Computed values

Calculations on an In atom (bonded to 5 O; 3.52 Å from the defect) at an O vacancy (charge 0; the missing O was bonded to 1 In and 3 Zn; nearest metals In at 1.5 Å, Zn at 1.5 Å, Zn at 2.4 Å, Zn at 2.9 Å and In at 3.5 Å) in non-crystalline In–Ga–Zn oxide with [In]:[Ga]:[Zn] = 5:1:6 with r2SCAN meta-GGA (remark: not checked against measurements; a learned potential made the glass; it may ionize in a larger cell; with the core hole its sign may differ) yield an initial-state In 1s core-level binding energy shift relative to the In average in the defect-free film of -0.02 eV and an initial-state In 1s core-level binding energy shift relative to the same atom in the defect-free structure of -0.01 eV.

With unimolecular rate theory on r2SCAN-D4//PBE0-D3(BJ), we obtain for gaseous PtF3 (10 Pa in 100 Pa of N2) (remark: the same calculation in ωB97M-V missed its lab check on main-group rates; spin-orbit coupling is treated only roughly) a log10 of the upper limit to the total single-step unimolecular decomposition rate in s⁻¹ at 100 °C of -19.9, a log10 of the upper limit to the total single-step unimolecular decomposition rate in s⁻¹ at 200 °C of -13.3, a log10 of the upper limit to the total single-step unimolecular decomposition rate in s⁻¹ at 300 °C of -9.0, a log10 of the upper limit to the total single-step unimolecular decomposition rate in s⁻¹ at 400 °C of -6.1 and a T at which k_uni,max = 0.01 s⁻¹ (upper bound, all one-step unimolecular decomposition channels) of 625 °C.

Calculations on one CH4 molecule in amorphous SiBCN with 8% H (modelled as Si28B24N54C8H10) (at one cell's bottleneck, in a ring of 7 Si, 2 B and 9 N atoms, centred 1.58 Å from the nearest atom of the undisturbed glass, closest contact H to H 1.57 Å, at the transition state) with r2SCAN+rVV10 (remark: the glass is a bond-switching model; for the intact gas, which may also react with the glass) yield an atoms-in-molecules (AIM) net molecular charge of -0.01 e, a largest bond distance within the molecule of 1.093 Å, a maximum displacement d_max of any glass atom of 0.60 Å and a glass-network distortion energy ΔE_dist of 0.28 eV.

Calculations on the IrF6 adsorbate on Ir(211) with rev-vdW-DF2 (remark: some starts fell apart, so it may be short-lived) yield a shortest bond between an Ir atom of the adsorbate and an Ir atom of the surface of 2.70 Å, a smallest bond length between F of the adsorbate and Ir of the surface of 2.04 Å and a longest Ir–F bond in the adsorbed species of 2.12 Å.

With HSE06-D3(BJ)//r2SCAN+rVV10, we obtain for the reaction Cl* + aniline → NHPh* + HCl on SiO2(101) (α-cristobalite, 4.9 surface Cl/nm²) (cell footprint 1.63 nm²) (remark: r2SCAN+rVV10 missed its lab check on barriers) a reaction barrier from the adsorbed state of 1.11 eV and a ΔETS (vs. separated reactants) of 0.63 eV.

Calculations on (cyclopentadienyl)tris(dimethylamido)hafnium adsorbed on a full inhibitor layer of aniline (bound by aniline → C6H6N* + ½ H2; 5.4 per nm²), less one molecule per cell, on bare (111) face of copper (cell footprint 1.48 nm²) with transition-state theory on optB88-vdW//r2SCAN+rVV10 (remark: not checked against measurements; with estimated vibrations) yield a log10(k_des/s⁻¹) for molecular desorption at 150 °C of 10.6 and a log10(k_des/s⁻¹) for molecular desorption at 250 °C of 12.3.

With LAK on r2SCAN geometries, we obtain for an In atom (bonded to 6 O; 3.48 Å from the defect) at an O vacancy holding two H (charge 0; as two H on metals; the missing O was bonded to 2 In and 2 Zn; nearest metals Zn at 1.9 Å, Zn at 2.3 Å, In at 2.4 Å, In at 2.6 Å and Zn at 2.7 Å) in a-In-Zn-O (cation ratio In:Zn = 1:3) (remark: such values missed their lab check, which had only other elements; a learned potential made the glass; includes a lasting rearrangement of the glass; the sign means little, as η is near 1) a ¹¹⁵In C_Q of -160 MHz.

With r2SCAN meta-GGA, we obtain for wurtzite GaN with Sc on 29.2% of the cation sites (stress-free, one quasi-random Ga34Sc14N48 cell, single domain) (remark: not checked against measurements) a piezoelectric modulus e33 of 1.48 C/m2, a piezoelectric modulus e31 of -0.50 C/m2, a piezoelectric modulus e15 of -0.25 C/m2 and an effective piezoelectric stress coefficient e31,f of a clamped film of -1.18 C/m2.

Calculations on the Si–N bond-breaking reaction between HF2⁻ and a cluster mimicking silicon nitride (Si(OH)3-NH2) under aqueous conditions (associative pathway, 3 additional explicit waters, etchant concentration 1 mol/L) with LC-ωPBE-D3(BJ)/SMD//B3LYP-D4 (remark: this method missed its lab check) yield a ΔGRC relative to isolated reactants (T = 25 °C) of 9.8 kJ mol⁻¹, a relative Gibbs energy of TS1 (Si-F formation, 25 °C, separated reactants taken as zero) of 34.8 kJ mol⁻¹, a free energy ΔG of the reaction intermediate referenced to infinitely separated reactants (adduct, 25 °C) of -31.1 kJ mol⁻¹, a free energy of the second transition state (Si–N bond breaking) relative to the isolated reactants at 25 °C of -13.0 kJ mol⁻¹ and a ΔG of the product complex vs. separated reactants (25 °C) of -36.5 kJ mol⁻¹.

Calculations on the reaction Mo(MeCp)(CO)2(NO) → Mo(MeCp)(CO)2* + NO* (Mo(MeCp)(CO)2(NO) = dicarbonyl(methylcyclopentadienyl)(nitrosyl)molybdenum) on clean (001) surface of C54-TiSi2 (1.57 nm² slab cell, gas phase at 10 Pa) with transition-state theory on r2SCAN+rVV10 (remark: this method missed its lab check on sticking probabilities; from a constrained structure, not a true saddle; the adsorbed molecule has a nearly broken bond; the slab has a lower form; with estimated vibrations) yield a log10 of the net rate per site in s⁻¹ at 150 °C, for this reaction in the absence of competing ones of 4.2, a log10 of the net rate per site in s⁻¹ at 250 °C, for this reaction in the absence of competing ones of 4.2, a log10 of the net rate per site in s⁻¹ at 350 °C, for this reaction in the absence of competing ones of 4.1 and a log10 of the net rate per site in s⁻¹ at 450 °C, for this reaction in the absence of competing ones of 4.1.

With r2SCAN ΔSCF, we obtain for the complex formed by a vacancy and a substitutional carbon dopant in diamond cubic silicon (charge -2, atom: Si with 4 Si at 2.34 to 2.92 Å, 2.1 Å from the defect) (remark: such values missed their lab check; the ground state's spin is unsure; one k-point can split like atoms by about 0.3 eV; the frozen core may make Si's shifts 10 to 20% too large) a Si 2p core-level binding energy shift from the defect-free crystal of -1.10 eV, an initial-state term of ΔEB(Si 2p) (defective minus perfect crystal) of -0.78 eV and a final-state contribution to the Si 2p core-level shift relative to the perfect crystal of -0.32 eV.

With r2SCAN meta-GGA, we obtain for the O atom (of those within 4 Å) whose 1s level changes most at an O vacancy holding one H (charge +1) in non-crystalline In–Ga–Zn oxide with [In]:[Ga]:[Zn] = 3:1:1 (remark: such values missed their lab check; a learned potential made the glass; some sites include a lasting rearrangement of the glass) a ¹⁷O NMR quadrupolar coupling magnitude abs(C_Q), averaged over 12 sites of 3.44 MHz, an unsigned ¹⁷O QCC (C_Q), min. over 12 sites of 1.93 MHz, a highest absolute value of C_Q(¹⁷O) across 12 sites of 5.35 MHz and a 1σ dispersion in the magnitude of C_Q (e²qQ/h) for ¹⁷O over 12 sites of 1.20 MHz.

With transition-state theory on r2SCAN+rVV10 (no better than guessing on published processes), we obtain for the initial uptake of tricarbonyl(1,3-cyclohexadiene)ruthenium with no inhibitor on bare TiN(100) versus amorphous SiO2 with 4.1 OH per nm² (precursor at 10 Pa) (remark: this method missed its lab check on sticking probabilities; first steps on ideal surfaces, not a film's selectivity; one patch of a glass that a learned potential made; the limits are for a further step that takes 1 s or no time; the slab has a lower form; this approach missed its lab check on selectivity; uptake on SiO2 may be too low; uptake on TiN(100) may be too high) a lower limit of the base-10 logarithm of the rate of uptake on TiN(100) relative to that on SiO2 at 150 °C of 3.9, a lower limit of the base-10 logarithm of the rate of uptake on TiN(100) relative to that on SiO2 at 250 °C of 3.2, a lower limit of the base-10 logarithm of the rate of uptake on TiN(100) relative to that on SiO2 at 350 °C of 2.7, an upper bound on log10(r_TiN(100)/r_SiO2) at 150 °C of 11.7, an upper bound on log10(r_TiN(100)/r_SiO2) at 250 °C of 13.5 and an upper bound on log10(r_TiN(100)/r_SiO2) at 350 °C of 11.9.

With rev-vdW-DF2, we obtain for SiH4 adsorbed on Ni/Si-terminated NiSi(111) precovered with 0.6 iPr-dad per nm² (1.54 nm² cell, iPr-dad: 1,4-diisopropyl-1,4-diazabutadiene) (remark: this method missed its lab check on clean surfaces) an adsorption energy ΔE_ads (exothermic negative) of -0.29 eV.

With r2SCAN+rVV10//rev-vdW-DF2, we obtain for SiIN(C(CH3)(NCH3))(CH3) adsorbed on Si-terminated IrSi(011) (axes b < a < c) (remark: the same calculation in rev-vdW-DF2 missed its lab check) a ΔE_form against gas-phase CH4, NH3, SiH4, HI and H2 of 0.20 eV.

Calculations on strontium titanate in Pm-3m, No. 221 (Pm-3m perovskite, shear plane (001), shear direction [100], all other stresses zero) with r2SCAN meta-GGA (remark: in r2SCAN the structure is unstable, or nearly so, even before it's strained) yield a length of the most stretched Sr–O bond at 0% shear strain of 2.762 Å, a length of the most stretched Sr–O bond at 1.4% shear strain of 2.782 Å, a length of the most stretched Sr–O bond at 3.5% shear strain of 2.811 Å, a length of the most stretched Sr–O bond at 7% shear strain of 2.861 Å, a length of the most stretched Sr–O bond at 10.5% shear strain of 2.913 Å and a length of the most stretched Sr–O bond at 14% shear strain of 2.966 Å.